Simulation summary

crystal  space group  functional  calculated band gap [eV]
SrCa₂GaN  P4/mmm, #123  r2SCAN+rVV10  0.00
BaBe(PO4)F  Cc  DFT-HSE06  8.12